r2SCAN+rVV10+SOC predicts that a 2D sheet of Cl2 Ni1 (space group P6<sub>3</sub>mc) (1-layer slab) has a net magnetic moment μ of 0.67 μ_B/atom.

HISS gives In2Al3BAs6 (space group Cm) a calculated widest DOS gap near the Fermi level E<sub>F</sub> of 1.365 eV and a calculated ε(lowest unoccupied) − ε(highest occupied) of 1.365 eV.

LDA predicts that Ca2 Ir3 Rh1 (space group R-3m) has a D(E) averaged from about 0.4 eV below to about 0.4 eV above E<sub>F</sub> of 1.014 states/eV per atom.

r2SCAN predicts that the (110) Ag1 In8 surface (space group I4/mmm) (13.9 Å thin film) has a D(E) averaged from about 0.2 eV below to about 0.2 eV above E<sub>F</sub> of 0.406 states/eV per atom.